Computed values

bare rutile GeO2 (110) slab, recoil ejection of Ge from the surface, 1.07 nm² slab at 0 K, Ge launched at 15.68 eV along the outward normal from 1.48 Å below the top atom, 5 bonds to substrate O, single run
functional: r²SCAN molecular dynamics
spin moment inside the atomic spheres of the germanium at 77.42 fs: 0.40 μB
spin moment inside the atomic spheres of the germanium at 95.42 fs: 0.48 μB
spin moment inside the atomic spheres of the germanium at 116.42 fs: 0.57 μB